Formula  Space group  Case  Functional  Remark  Result
CsCl-type ZrRu  -  geometry optimized at the r²SCAN level  r2SCAN + Boltzmann transport with a constant mean free path  this method missed its lab check  ordinary R_H (295 K, B → 0) 2.66 ×10⁻¹⁰ m³/C
La1 Sn1 Zn1  P6₃/mmc, no. 194  geometry optimized at the r²SCAN level  PBEsol + Boltzmann transport with a constant relaxation time  the same calculation in r2SCAN missed its lab check on Hall coefficients for a constant mean free path; the mean Hall coefficient's sign depends on the scattering that is assumed  ordinary Hall coefficient R_0 at 295 K in a weak field parallel to a (negative for electron-like carriers) -0.157 ×10⁻¹⁰ m³/C; low-field ordinary Hall coefficient R_H at 295 K for B ∥ c 18.8 ×10⁻¹⁰ m³/C; low-field ordinary Hall constant at 295 K, averaged over field directions (positive if hole-like) 6.16 ×10⁻¹⁰ m³/C
ScAg2In  Fm-3m  r2SCAN structure  r2SCAN + Boltzmann transport with a constant relaxation time  this method missed its lab check on Hall coefficients for a constant mean free path; the mean Hall coefficient's sign depends on the scattering that is assumed  ordinary R_H (295 K, B → 0) -0.332 ×10⁻¹⁰ m³/C
TaMoN  P4/nmm  r2SCAN structure  LAK + Boltzmann transport with a constant mean free path  the same calculation in r2SCAN missed its lab check; the lattice has imaginary phonons at 295 K in one or more functionals; so anisotropic that a polycrystal's value can lie far from the mean  ordinary Hall coefficient R_0 at 295 K in a weak field parallel to a (negative for electron-like carriers) -3.61 ×10⁻¹⁰ m³/C; low-field ordinary Hall coefficient R_H at 295 K for B ∥ c -1.48 ×10⁻¹⁰ m³/C; low-field ordinary Hall constant at 295 K, averaged over field directions (positive if hole-like) -2.90 ×10⁻¹⁰ m³/C